First-principles data

compound  system  method  remark  result
gas-phase reaction cyclo[C(CH2CH3)(SiCl3)CHCHCHCH] → cyclo[C(SiCl3)CHCHCHCH] + C2H5  -  RPBE//PBE0-D3(BJ)  -  reaction enthalpy at 298 K 223.0 kJ/mol
one Xe atom on free-standing monolayer h-BN with a ten-atom hole (two fused rings) whose 8 rim atoms each carry one H  the relaxed defect's two sides differ, and one is called the upper, in its physisorption well on the way out below  r2SCAN+rVV10  -  net spin moment 0.00 μB
gaseous ReBr5  name: rhenium pentabromide  B2GP-PLYP-D3(BJ)//ωB97X-D3(BJ)  not checked against measurements; spin-contaminated  vertical ionization energy 8.71 eV
HfO2(-111) (monoclinic, chlorinated surface, 9.2 Cl/nm²)  ligand transfer Cl* + Hhfac → hfac* + HCl, which hands hfac to a top Hf atom (originally bonded to 4 O and 3 Cl), 1.31 nm² surface cell  RPBE//r2SCAN+rVV10  not checked against measurements; includes the strain of a crowded layer  adsorption energy before reaction (negative if bound) 0.31 eV
Mo monomer on Pt(111)  prior to any reaction with the substrate  RPBE  the same calculation in r2SCAN+rVV10 missed its lab check  binding energy against the free atom (positive if bound) 4.30 eV
a-InGaZnO4  O atom (bonded to 1 Ga and 3 Zn; 2.73 Å from the defect) at an O vacancy (charge 0; the missing O was bonded to 1 In, 1 Ga and 1 Zn; nearest metals In at 1.4 Å, Ga at 1.6 Å, Zn at 2.3 Å, Zn at 2.8 Å and Zn at 3.0 Å)  LAK on r2SCAN geometries  such values missed their lab check; a learned potential made the glass; the sign means little, as η is near 1  quadrupole coupling C_Q of ¹⁷O -2.32 MHz
adsorbed ScBr2 on Al/Sc-terminated Al3Sc(111)  -  rev-vdW-DF2  -  net Bader charge on the adsorbate -0.01 e; work function change on adsorption (one adsorbate per 1.16 nm²) -0.03 eV; highest harmonic wavenumber of the adsorbate 256 cm-1
interstitial O solute at the asymmetric Σ75 CSL boundary (3 -4 0)/(2 -11 10) (misorientation angle 52.2°) in CsCl-structure NiAl  number 3 of 141 candidate sites, most stable first, ranked by a machine-learned force field, solute areal density 0.81 nm⁻²  PBEsol + Landauer transport  the same calculation in r2SCAN missed its lab check on pure metals' clean boundaries; may depend on the cell's size; may not be converged  specific resistance added to the clean boundary's 0.083 fΩ m²; specific resistance 0.772 fΩ m²; mean electron reflection probability (incident from the (3 -4 0) grain) 44.2 %; mean electron reflection probability (incident from the (2 -11 10) grain) 44.6 %; Landauer conductance per area 0.5750 ×10¹⁵ S/m²
PF3 adsorbed on the hydroxylated (0001) surface of α-Al2O3, with 15.3 bridging OH groups per nm²  molecularly adsorbed at 0.73 per nm²  ωB97M-V//r2SCAN+rVV10  not checked against measurements  adsorption energy (negative if bound) -0.48 eV
pristine W(110)  C atom (bonded to H, 2 C and Hf; one of 5 alike) of intact adsorbed HfCp(NMe2)3, θ = 0.88 nm⁻²  r2SCAN on r2SCAN+rVV10 geometries  the hole is probably overscreened in this small cell; a charge-transfer final state, so the main line may lie higher  Bader charge of C (with the core hole, counting its charge) -1.29 e; adsorbate's gain of Bader electrons with the core hole (which overstates the charge transfer) 0.80
amorphous SiO2 with 4.1×10¹⁴ OH/cm²  reaction O-H* + HfCp(NMe2)3 → O-Hf(C5H5)(NMe2)2* + HNMe2 (HfCp(NMe2)3 = (cyclopentadienyl)tris(dimethylamido)hafnium) at a full inhibitor layer of 1,2,4-triazole (bound by triazole + OH* → C2H2N3* + H2O; 3.4 per nm²), 1.45 nm² supercell  r2SCAN+rVV10  not checked against measurements; a spectator ligand has slipped on or left its metal; one patch of a glass that a learned potential made; the slab has a lower form  reaction energy (from the separated reactants to the adsorbed products) 0.16 eV
amorphous Si3N4 with surface densities of 4.3 NH2 and 4.3 NH per nm²  reaction Ru(tmm)(CO)3 → Ru(tmm)(CO)2* + CO (Ru(tmm)(CO)3 = tricarbonyl(trimethylenemethane)ruthenium) at a full inhibitor layer of HCOOH (bound by HCOOH + NH2* → CHO2* + NH3; 4.3 per nm²), 1.16 nm² periodic slab, gas held at 10 Pa  transition-state theory on HSE06-D3(BJ)//r2SCAN+rVV10  not checked against measurements; an unconfirmed saddle; its edge-sharing tetrahedra may be unusually reactive; one patch of a glass that a learned potential made; the slab has a lower form; with estimated vibrations  Arrhenius activation energy of the reaction from the adsorbed state (250 °C) 1.73 eV; log10 of the rate constant of the reaction from the adsorbed state in s⁻¹ (250 °C) -3.2; log10 of the reverse rate constant in s⁻¹ (250 °C) 6.6; log10 of the reaction probability per collision (250 °C) -15.6
reaction Ti(N(CH3)2)4(g) + Al(CH3)3(g) → TiAl(s) + 4 HCN(g) + 1/2 H2(g) + 7 CH4(g)  -  rev-vdW-DF2  this method missed its lab check, putting depositions too far uphill  electronic reaction energy 4.20 eV; reaction free energy with each gas at 1 bar (200 °C) -2.56 eV; reaction free energy with each gas at 1 bar (300 °C) -3.81 eV; reaction free energy with each gas at 1 bar (400 °C) -5.05 eV
Si  W on a lattice site (WSi), most stable geometry for each charge state  DD-r2SCAN  -  isotropic principal value of the elastic dipole (positive if it expands the crystal) (charge 0) 4.0 eV
gas-phase reaction LaCp2(hmds) → LaCp2 + hmds  hmds: bis(trimethylsilyl)amido  a collision-limit estimate on PBE0-D3(BJ)  not checked against measurements  log10 of an upper bound on the high-pressure rate constant in s⁻¹ (200 °C) -28.8; log10 of an upper bound on the high-pressure rate constant in s⁻¹ (300 °C) -20.0; log10 of an upper bound on the high-pressure rate constant in s⁻¹ (400 °C) -13.9
the reaction NH3* + F* → NH2* + HF* on Mo(110) precovered with 7.1 F per nm²  1.12 nm² cell  RPBE//rev-vdW-DF2  the layer rearranges into a higher form than its reference, and a lower one may exist; an adsorbed state may be short-lived  reverse activation barrier from the separately adsorbed products 0.16 eV